Computed values

When BeCN2 (#119) is calculated with r2SCAN+rVV10, the density is 2.17 g/cm³, the energy above competing phases is -33 meV/atom and the cohesive energy is 5.87 eV/atom.
We ran r2SCAN on GaIrZn (#43) and found that its density is 13.01 g/cm³, its cohesive energy is 4.21 eV/atom and its states at Fermi level is 0.095 per eV per atom.
When F4MgMn (#14) is calculated with r2SCAN+U+rVV10, the density is 3.63 g/cm³ and the energy above competing phases is 8 meV/atom.
We ran r2SCAN+rVV10 on Cu3KO2 (#164) and found that its density is 4.18 g/cm³, its energy above competing phases is 76 meV/atom and its cohesive energy is 3.92 eV/atom.
When LiLu4RhSi4 (P21/m) is calculated with r2SCAN, the density is 8.21 g/cm³, the energy above competing phases is 33 meV/atom, the cohesive energy is 5.14 eV/atom and the states at Fermi level is 0.39 per eV per atom.
We ran r2SCAN on Ba2Na10O7 (#8) and found that its density is 3.29 g/cm³, its energy above competing phases is 48 meV/atom and its cohesive energy is 3.43 eV/atom.
We ran r2SCAN on Be3Cr (#194) (spin polarization neglected) and found that its density is 3.75 g/cm³, its cohesive energy is 3.67 eV/atom and its states at Fermi level is 0.23 per eV per atom.
When CsLiNb2O6 (#147) is calculated with r2SCAN, the density is 4.12 g/cm³, the energy above competing phases is 34 meV/atom and the cohesive energy is 5.95 eV/atom.
When CaCu3O4 (#123) is calculated with r2SCAN, the density is 5.11 g/cm³, the cohesive energy is 4.47 eV/atom and the states at Fermi level is 0.051 per eV per atom.
When Al5Mn4Si3 (#99) is calculated with r2SCAN, the density is 4.98 g/cm³, the energy above competing phases is 54 meV/atom, the cohesive energy is 3.99 eV/atom and the states at Fermi level is 0.20 per eV per atom.
We ran PBE on O7SSi2 (#5) and found that its density is 2.17 g/cm³, its energy above competing phases is -8 meV/atom and its cohesive energy is 5.50 eV/atom.
When F3LiOTi (#9) is calculated with r2SCAN, the density is 3.11 g/cm³, the energy above competing phases is 32 meV/atom and the cohesive energy is 5.39 eV/atom.
When Co2La2P4Pd (#115) is calculated with r2SCAN, the density is 6.63 g/cm³, the energy above competing phases is 60 meV/atom, the cohesive energy is 4.93 eV/atom and the states at Fermi level is 0.34 per eV per atom.
We ran r2SCAN on AcCrAsH (P4/nmm) and found that its density is 7.63 g/cm³, its energy above competing phases is 5 meV/atom, its cohesive energy is 3.94 eV/atom and its states at Fermi level is 0.06 per eV per atom.
When O4Pd3Sr (#223) is calculated with PBE, the density is 7.62 g/cm³, the energy above competing phases is -81 meV/atom, the cohesive energy is 4.29 eV/atom and the states at Fermi level is 0.16 per eV per atom.
When Au3Bi3Li (#176) is calculated with r2SCAN, the density is 11.88 g/cm³, the energy above competing phases is 105 meV/atom, the cohesive energy is 2.77 eV/atom and the states at Fermi level is 0.26 per eV per atom.
We ran r2SCAN+rVV10 on BiBrGd4O4 (#65) and found that its density is 8.35 g/cm³, its energy above competing phases is -33 meV/atom and its cohesive energy is 6.37 eV/atom.
When Y3NF6 (Fd-3m) is calculated with r2SCAN, the density is 4.84 g/cm³, the energy above competing phases is 128 meV/atom and the cohesive energy is 6.10 eV/atom.
We ran r2SCAN on CaCoH5Sr (#44) and found that its density is 3.37 g/cm³, its energy above competing phases is 41 meV/atom and its cohesive energy is 3.07 eV/atom.
When Cr2OSe2 (#139) is calculated with r2SCAN+rVV10, the density is 5.20 g/cm³, the energy above competing phases is 117 meV/atom and the cohesive energy is 4.42 eV/atom.
When V4HO5 (C2) is calculated with r2SCAN+U, the density is 4.70 g/cm³.
We ran r2SCAN+rVV10 on silver copper sulfide (#63) and found that its density is 6.35 g/cm³, its energy above competing phases is 35 meV/atom and its cohesive energy is 3.62 eV/atom. As measured, it has a density of 6.26 g/cm³ (stromeyerite, from X-ray cell).
When NaS8Y5 (#82) is calculated with r2SCAN, the density is 4.13 g/cm³ and the cohesive energy is 5.52 eV/atom.
When EuH4N2 (#141) is calculated with r2SCAN, the density is 3.83 g/cm³, the energy above competing phases is -55 meV/atom, the cohesive energy is 3.63 eV/atom and the states at Fermi level is 0.27 per eV per atom.